Calculated properties

We ran r2SCAN on orthorhombic Ba<sub>6</sub>Cd<sub>2</sub>In [Fmmm] and found that its Im ε<sub>inter</sub> at ħω = 0.5 eV is 43, its Im ε<sub>inter</sub> at ħω = 0.75 eV is 30, its Im ε<sub>inter</sub> at ħω = 1 eV is 19, its Im ε<sub>inter</sub> at ħω = 1.25 eV is 16, its Im ε<sub>inter</sub> at ħω = 1.5 eV is 16 and its Im ε<sub>inter</sub> at ħω = 2 eV is 8.4.
We ran r2SCAN on hexagonal UNi<sub>2</sub>Al<sub>3</sub> [P6/mmm] and found that its Im ε<sub>inter</sub> at ħω = 3 eV is 13 and its Im ε<sub>inter</sub> at ħω = 5 eV is 10.
When orthorhombic La<sub>3</sub>Pd<sub>2</sub>Cu<sub>9</sub> [Immm] is calculated with r2SCAN, the Im ε<sub>inter</sub> at ħω = 0.5 eV is 93, the Im ε<sub>inter</sub> at ħω = 0.75 eV is 52, the Im ε<sub>inter</sub> at ħω = 1 eV is 43, the Im ε<sub>inter</sub> at ħω = 1.25 eV is 29, the Im ε<sub>inter</sub> at ħω = 1.5 eV is 19 and the Im ε<sub>inter</sub> at ħω = 2 eV is 15.
When SrPd4SnP2 [P4/mmm] is calculated with r2SCAN, the Im ε<sub>inter</sub> at ħω = 3 eV is 7.8 and the Im ε<sub>inter</sub> at ħω = 5 eV is 5.6.
We ran r2SCAN on tetragonal BaRh<sub>2</sub>GaP [I4mm] and found that its Im ε<sub>inter</sub> at ħω = 0.5 eV is 23, its Im ε<sub>inter</sub> at ħω = 0.75 eV is 26, its Im ε<sub>inter</sub> at ħω = 1 eV is 19, its Im ε<sub>inter</sub> at ħω = 1.25 eV is 18, its Im ε<sub>inter</sub> at ħω = 1.5 eV is 19 and its Im ε<sub>inter</sub> at ħω = 2 eV is 13.
We ran r2SCAN on monoclinic Mg<sub>3</sub>Zn<sub>2</sub>In<sub>2</sub> [C2/m] and found that its Im ε<sub>inter</sub> at ħω = 0.5 eV is 108, its Im ε<sub>inter</sub> at ħω = 0.75 eV is 67, its Im ε<sub>inter</sub> at ħω = 1 eV is 51, its Im ε<sub>inter</sub> at ħω = 1.25 eV is 30, its Im ε<sub>inter</sub> at ħω = 1.5 eV is 23 and its Im ε<sub>inter</sub> at ħω = 2 eV is 27.
We ran r2SCAN+rVV10 on orthorhombic La<sub>3</sub>SbTe<sub>2</sub> [Immm] and found that its Im ε<sub>inter</sub> at ħω = 0.5 eV is 3.5, its Im ε<sub>inter</sub> at ħω = 0.75 eV is 0.99, its Im ε<sub>inter</sub> at ħω = 1 eV is 0.65, its Im ε<sub>inter</sub> at ħω = 1.25 eV is 0.98, its Im ε<sub>inter</sub> at ħω = 1.5 eV is 1.7 and its Im ε<sub>inter</sub> at ħω = 2 eV is 4.4.
We ran r2SCAN on tetragonal HfSiSe [P4/nmm] and found that its Im ε<sub>inter</sub> at ħω = 3 eV is 11 and its Im ε<sub>inter</sub> at ħω = 5 eV is 11.
When tetragonal Sc<sub>2</sub>Cu<sub>2</sub>Al [P4/mbm] is calculated with r2SCAN, the Im ε<sub>inter</sub> at ħω = 3 eV is 9.0 and the Im ε<sub>inter</sub> at ħω = 5 eV is 7.9.
When cubic ScMoFe<sub>4</sub> [F-43m] is calculated with r2SCAN, the Im ε<sub>inter</sub> at ħω = 3 eV is 15 and the Im ε<sub>inter</sub> at ħω = 5 eV is 9.2.
We ran r2SCAN on ζ-Fe2N-type W<sub>2</sub>C and found that its Im ε<sub>inter</sub> at ħω = 0.5 eV is 78, its Im ε<sub>inter</sub> at ħω = 0.75 eV is 56, its Im ε<sub>inter</sub> at ħω = 1 eV is 54, its Im ε<sub>inter</sub> at ħω = 1.25 eV is 42, its Im ε<sub>inter</sub> at ħω = 1.5 eV is 31 and its Im ε<sub>inter</sub> at ħω = 2 eV is 17.
When tetragonal HoCuSb<sub>2</sub> [P4/nmm] is calculated with r2SCAN, the Im ε<sub>inter</sub> at ħω = 0.5 eV is 21, the Im ε<sub>inter</sub> at ħω = 0.75 eV is 19, the Im ε<sub>inter</sub> at ħω = 1 eV is 17, the Im ε<sub>inter</sub> at ħω = 1.25 eV is 15, the Im ε<sub>inter</sub> at ħω = 1.5 eV is 16 and the Im ε<sub>inter</sub> at ħω = 2 eV is 16.
When tetragonal Ca<sub>2</sub>PdGa<sub>10</sub> [I4/mmm] is calculated with r2SCAN, the Im ε<sub>inter</sub> at ħω = 0.5 eV is 63, the Im ε<sub>inter</sub> at ħω = 0.75 eV is 44, the Im ε<sub>inter</sub> at ħω = 1 eV is 26, the Im ε<sub>inter</sub> at ħω = 1.25 eV is 22, the Im ε<sub>inter</sub> at ħω = 1.5 eV is 20 and the Im ε<sub>inter</sub> at ħω = 2 eV is 30.
When orthorhombic SmTe<sub>3</sub> [Cmcm] is calculated with r2SCAN+rVV10, the Im ε<sub>inter</sub> at ħω = 0.5 eV is 29, the Im ε<sub>inter</sub> at ħω = 0.75 eV is 31, the Im ε<sub>inter</sub> at ħω = 1 eV is 13, the Im ε<sub>inter</sub> at ħω = 1.25 eV is 6.2, the Im ε<sub>inter</sub> at ħω = 1.5 eV is 3.9 and the Im ε<sub>inter</sub> at ħω = 2 eV is 2.3.
When LaYBiTe [R3m] is calculated with r2SCAN+rVV10, the Im ε<sub>inter</sub> at ħω = 3 eV is 9.1 and the Im ε<sub>inter</sub> at ħω = 5 eV is 9.0.
When trigonal Sc<sub>6</sub>C<sub>2</sub>S [P-31m] is calculated with r2SCAN, the Im ε<sub>inter</sub> at ħω = 0.5 eV is 17, the Im ε<sub>inter</sub> at ħω = 0.75 eV is 29, the Im ε<sub>inter</sub> at ħω = 1 eV is 24, the Im ε<sub>inter</sub> at ħω = 1.25 eV is 18, the Im ε<sub>inter</sub> at ħω = 1.5 eV is 13 and the Im ε<sub>inter</sub> at ħω = 2 eV is 7.1.